Simulation summary

Calculations on AgBO2 [I-42d] with r2SCAN+rVV10 yield a ΔHf of -1.60 eV per atom.